Simulation summary

| Crystal | Space group | System | Functional | Remark | Result |
|---|---|---|---|---|---|
| PdAg3 | Pmmn, no. 59 | neutral palladium-on-silver antisite defect (site 2 of 2), 32-atom host supercell | HISS | - | mean density of states in a window of roughly ±0.4 eV centred on E_F 0.195 states/eV per atom |
| Nb3W | R-3m, no. 166 | neutral vacancy on the tungsten sublattice, 32-atom host supercell | r2SCAN | - | mean density of states in a window of roughly ±0.4 eV centred on E_F 1.082 states/eV per atom |
| Mg2YAg | Cmcm | neutral Ag-on-Mg antisite, 32-atom cell | HSE06 | - | mean density of states in a window of roughly ±0.4 eV centred on E_F 0.509 states/eV per atom |
| YNb2Pd9 | P4/mmm, no. 123 | neutral vacancy on the palladium sublattice (site 2 of 4), 24-atom host supercell | r2SCAN | - | mean density of states in a window of roughly ±0.4 eV centred on E_F 0.668 states/eV per atom |
| Y3NiIn3Si2 | P31m, no. 157 | neutral native silicon interstitial, 27-atom host supercell | r²SCAN+SOC | - | mean density of states in a window of roughly ±0.4 eV centred on E_F 0.440 states/eV per atom |
| Y5ScP2As3Sb | Cm, no. 8 | - | HSE06 | - | mean density of states in a window of roughly ±0.4 eV centred on E_F 0.078 states/eV per atom; energy relative to the composition-weighted average of Sc6P2As3Sb and Y6P2As3Sb in their C2/m forms 23.78 meV atom⁻¹ |
| Ba3Zn4Ge2 | C2/m, no. 12 | neutral vacancy on the germanium sublattice, 27-atom host supercell | r2SCAN | doubtful: the average over energy may be far from the value at the Fermi level itself, and can even change the other way | mean density of states in a window of roughly ±0.4 eV centred on E_F 0.607 states/eV per atom |
| Y2IrNi3As4 | P-4m2, no. 115 | - | mBEEF | - | mean density of states in a window of roughly ±0.4 eV centred on E_F 0.472 states/eV per atom |
| ZrRuPdGa | I-4m2, no. 119 | - | HSE06 | - | mean density of states in a window of roughly ±0.4 eV centred on E_F 0.244 states/eV per atom |
| Y6As2PTe3 | P-1 | - | r2SCAN | - | mean density of states in a window of roughly ±0.4 eV centred on E_F 0.342 states/eV per atom |
| La2TiRh4Si3 | C222, no. 21 | aluminum incorporated on the silicon sublattice (5-fold site), site fraction 1/9 | vdW-DF2 | - | mean density of states in a window of roughly ±0.4 eV centred on E_F 0.719 states/eV per atom |
| Ni5Al3 | Cmmm, no. 65 | - | PBEsol | - | mean density of states in a window of roughly ±0.4 eV centred on E_F 0.453 states/eV per atom |
| Ba3Mg3Au6Zn2Cd | C2, no. 5 | - | PBEsol | - | mean density of states in a window of roughly ±0.4 eV centred on E_F 0.471 states/eV per atom; energy relative to the composition-weighted average of BaMgAu2Zn and BaMgAu2Cd in their C2 forms 4.507 meV atom⁻¹ |
| Sr2CaInN | P4/mmm, no. 123 | barium incorporated on the strontium sublattice, site fraction 1/12 | r²SCAN+SOC | - | mean density of states in a window of roughly ±0.4 eV centred on E_F 0.792 states/eV per atom |
| HfZr12Zn3 | P4/mmm, no. 123 | neutral carbon interstitial, 32-atom host supercell | HSE06 | - | mean density of states in a window of roughly ±0.4 eV centred on E_F 0.749 states/eV per atom |
| Ta2CoAl3 | P6_3/mmc, no. 194 | neutral oxygen interstitial, 36-atom host supercell | PBEsol | - | mean density of states in a window of roughly ±0.4 eV centred on E_F 0.635 states/eV per atom |
| Mg8PdAu2 | Immm, no. 71 | - | HSEsol | - | mean density of states in a window of roughly ±0.4 eV centred on E_F 0.292 states/eV per atom |
| ScPdGe | P31m | Pb substituting for Ge (next to 6 Pd and 3 Sc), 1 in 9 | OFR2 | - | mean density of states in a window of roughly ±0.4 eV centred on E_F 0.530 states/eV per atom |
| La2Rh4CuSn3 | P-4m2 | neutral Sn-on-Rh antisite (site 3 of 3), 30-atom cell | r²SCAN+SOC | - | mean density of states in a window of roughly ±0.4 eV centred on E_F 0.520 states/eV per atom |
| ordered Sc3In0.5Ga0.5 | P4/mmm, no. 123 | tin incorporated on the gallium sublattice, site fraction 1/4 | MS1 | - | mean density of states in a window of roughly ±0.4 eV centred on E_F 1.376 states/eV per atom |
| BaRh3Ge2 | P6/mmm, no. 191 | - | optPBE-vdW | - | mean density of states in a window of roughly ±0.4 eV centred on E_F 0.363 states/eV per atom |
| Ti2V2GeSi | P4mm | Nb substituting for V, 1 in 8 | SG4 | - | mean density of states in a window of roughly ±0.4 eV centred on E_F 0.600 states/eV per atom |
| Y2Pd3CuGa4 | P-4m2, no. 115 | neutral vacancy on the yttrium sublattice, 30-atom host supercell | SOGGA | - | mean density of states in a window of roughly ±0.4 eV centred on E_F 0.562 states/eV per atom |
| Mg2Pd3Sn2 | R3m, no. 160 | neutral magnesium-on-palladium antisite defect (site 1 of 3), 28-atom host supercell | mBEEF | - | mean density of states in a window of roughly ±0.4 eV centred on E_F 0.369 states/eV per atom |